First-principles data

hexagonal B2 Ta1 (P6/mmm), Al diffusing by the vacancy mechanism, replacing tantalum, with a tantalum-site vacancy as its partner by HSE06 on r2SCAN geometries (remark: not checked against measurements; a hybrid on so coarse a k-mesh is unreliable in a metal; activation energies built on it missed their lab check) => migration barrier (within the (001) plane) 5.30 eV
a vacancy of O at the 180° domain wall on (010) in polar orthorhombic (Pca21) HfO2, with the tetragonal pattern reversed and the polar layers in register, which is locally Pbca, charge +1, defect at (0.25, 0.75, 0.25) of the non-polar parent's cell, 3-fold O site, one defect per 53 Å² of wall, wall moving with oxygen crossing the cation plane by HSE06 on r2SCAN+rVV10 geometries (remark: not checked against measurements) => barrier for the same area of wall without the defect 0.930 eV
a-InGaZnO4 at a low density of 4.75 g/cm³, O atom (bonded to 1 In and 2 Ga; 3.01 Å from the defect) at an O vacancy holding two H (charge +2; as one H on metal and a hydroxyl; the missing O was bonded to 1 In, 1 Ga and 1 Zn; nearest metals Ga at 1.8 Å, In at 2.1 Å, Zn at 2.6 Å, Ga at 3.1 Å and Zn at 3.8 Å) by r²SCAN (remark: such values missed their lab check; a learned potential made the glass) => quadrupole coupling C_Q of ¹⁷O 4.94 MHz, field-gradient asymmetry η 0.24
amorphous SiO2 with 4.1 OH per nm², reaction O-H* + Hf(OtBu)4 → O-Hf(OtBu)3* + tBuOH (Hf(OtBu)4 = tetrakis(tert-butoxo)hafnium) at a full inhibitor layer of acetic acid (bound by AcOH + OH* → C2H3O2* + H2O; 3.4 per nm²), 1.45 nm² cell, gas at 10 Pa by transition-state theory on r2SCAN+rVV10 (remark: not checked against measurements; an unconfirmed saddle; one patch of a glass that a learned potential made; the separated products may be too high; the slab has a lower form; with estimated vibrations) => log10 of the net rate per site in s⁻¹, ignoring competing reactions (150 °C) -0.7, log10 of the net rate per site in s⁻¹, ignoring competing reactions (250 °C) -1.7, log10 of the net rate per site in s⁻¹, ignoring competing reactions (350 °C) -2.4
HfF4(100) surface, reaction Hf(py)2* + 4 F* → Hf vacancy + HfF4(py)2(g) (py = pyridine) at a top Hf atom (originally bonded to 6 F), surface unit cell of 1.52 nm² by HSE06-D3(BJ)//r2SCAN+rVV10 (remark: not checked against measurements; a state may be metastable) => desorption energy of the etch product 3.89 eV
non-resonant production of the Ga⁺/Cl⁻ ion pair by electron impact on gaseous GaCl by PBE0-D3(BJ)//ωB97X-D3(BJ) (remark: not checked against measurements) => thermochemical threshold energy at 0 K 7.25 eV
clean Ir(111), Cl atom (in Cl2Ga; bonded to Ga) of reacted GaCl3 (split into Cl2Ga (on Ir) and Cl (on Ir)), surface concentration Γ = 0.98 nm⁻² by r2SCAN on r2SCAN+rVV10 geometries (remark: other products may be lower) => Bader charge of Cl (ground state) -0.54 e, Bader charge of Cl (with the core hole, counting its charge) 0.07 e, adsorbate's gain of Bader electrons with the core hole (which overstates the charge transfer) 0.71
gas-phase reaction TaCl4(SMe) → TaCl4 + SMe by CCSD(T)//PBE0-D3(BJ) (remark: not checked against measurements) => bond dissociation enthalpy at 298 K 266.3 kJ/mol
short-circuited MoSi2(110)/wurtzite AlN(0001)/MoSi2(110) capacitor, 8 cation planes thick, tetragonal MoSi2 strained to fit the film, abrupt single-domain model by r2SCAN+rVV10 (remark: not checked against measurements) => mean out-of-plane polar cation-anion offset in the bulk 0.59 Å
gaseous IrH(CO)4, name: tetracarbonylhydridoiridium by ωB97M-V//ωB97X-D3(BJ) => change in the cation's energy on relaxing from the neutral's geometry -1.07 eV
Nd-substituted wurtzite AlN (33.3% cation-site substitution), cell and ions relaxed to zero stress, single Al32Nd16N48 SQS cell by r2SCAN+rVV10 (remark: this method missed its lab check) => optical permittivity perpendicular to c 5.81, optical permittivity along c 5.78
hydroxylated β-Ga2O3(010) bearing 5.8 terminal OH and 5.8 μ-OH per nm², band of the O-H stretch of hydrogen-bonded OH bonded to two Ga (the 4th highest in wavenumber of 4 such; 2 modes per cell), 1.4 nm² supercell by r2SCAN+rVV10 (remark: not checked against measurements; noisy force constants) => infrared intensity (per cell, field normal to the surface) 200 km/mol
MnP-type NiSi (Pnma), Sb on Ni's site by RPBE (remark: not checked against measurements) => lowest principal value of the elastic dipole (positive if it expands the crystal) 15.5 eV, middle principal value of the elastic dipole (positive if it expands the crystal) 19.7 eV, highest principal value of the elastic dipole (positive if it expands the crystal) 23.1 eV
isolated neutral N–Ru diatomic system, lowest electronic state found, classical scattering, repulsive part of the potential, vs. center-of-mass energy by scalar-relativistic LDA (remark: not checked against measurements) => momentum-transfer cross section (at 100 eV) 2.31 Å², momentum-transfer cross section (at 300 eV) 1.48 Å², momentum-transfer cross section (at 1000 eV) 0.749 Å², momentum-transfer cross section (at 3000 eV) 0.335 Å²
polar Pca2₁ phase of ZrO2 with 6.25 cat.% Y and compensating vacancies on 1.56% of O sites, polar-phase (001) in-plane lattice, ε_∥ = -2%, this phase in its lowest-energy epitaxial orientation, single quasirandom Zr30Y2O63 supercell by LDA (remark: not checked against measurements) => energy relative to the polar Pca21 film -25.2 meV per formula unit
free-standing (100) slab of polar orthorhombic (Pca21) ZrO2 with 6 cation layers, 2 Al_Zr (2nd cation layer) + 1 V_O per 1×2 cell, cell area 51 Å², clean slab, polar axis ∥ [001] by one-shot HSE06 on r2SCAN+rVV10 orbitals and geometries (remark: the same calculation in r2SCAN+rVV10 missed its lab check; the doped film is only metastable; includes the doped film's leaving its phase with the dopants in the middle) => segregation energy from the film's middle (negative if favorable) 0.205 eV per Al